{"formula": "magnesium in place of an tungsten atom in amorphous WSi2", "case": "unweighted average over sites", "xc": "PBEsol on r2SCAN geometries", "remark": "not checked against measurements; a learned potential made the glass; only 2 sites gave a value; sites were chosen for an easy hop of the host's atom", "ΔQ relative to W self-diffusion (ΔEm − Eb, vacancy mechanism, Eb > 0 for attraction) [eV]": -1.95}
{"formula": "Be on W's site in amorphous W36Si14N50", "case": "mean over sites", "xc": "r²SCAN", "remark": "not checked against measurements; a learned potential made the glass; some hops don't start from their lowest state; some hops differ from the host atom's; other atoms move most in some hops; sites were chosen for an easy hop of the host's atom", "ΔQ relative to W self-diffusion (ΔEm − Eb, vacancy mechanism, Eb > 0 for attraction) [eV]": -0.88}